Simulation summary

Compound & Symmetry & Case & Method & Remark & Result \\
\hline
HfIrCu$_{4}$ & F$\bar{4}$3m & - & LDA & - & D(E) averaged from about 0.2 eV below to about 0.2 eV above E$_{F}$ 0.700 states/eV per atom \\
HfIr$_{2}$In & I4/mmm & - & r2SCAN & - & electron-phonon resistivity at 300 K 8 μΩ-cm \\
BiAsTe$_{2}$S & P2/m & lattice fixed to that of BiSbTe$_{2}$S & LDA & doubtful: the gap is so narrow that the bands may be crossed or inverted & calculated min. direct gap 0.145 eV \\
HfTiTa6Si4 & Amm2 & - & r2SCAN & - & D(E) averaged from about 0.4 eV below to about 0.4 eV above E$_{F}$ 0.543 states/eV per atom; highest Γ-point phonon frequency of the simulation cell 434.1 cm-1; formation energy referenced to the Fmm2 phases of HfTa$_{3}$Si$_{2}$ and TiTa$_{3}$Si$_{2}$ 0.485 meV/atom \\